First-principles data

According to HSEsol, a sheet of Bi2BrI5 (Cm) (2 layers) has a computed bandgap of 3.02 eV. At the HSE06 level, theophrastite (H$_2$NiO$_2$) shows a computed bandgap of 4.64 eV. In the lab, it shows an optical gap of 3.7 eV (approximate, p-type, discharged electrode material, optical absorption). According to PBE, As3 Ga5 Sb2 (C2, No. 5) has a cell parameter a of 13.24 Å, a length of lattice vector b of 5.940 Å, a c-axis lattice parameter of 9.368 Å, a mass density of 5.192 g cm⁻³, a mean NN distance of 2.534 Å and a lattice parameter β (conventional cell) of 134.8 deg. At the PBEsol level, Al4 Ga3 N8 Sc1 (R$\bar{3}$m, No. 166) (remark: doubtful: it includes the strain energy of another functional's geometry) shows a heat of formation of -1.00 eV per atom.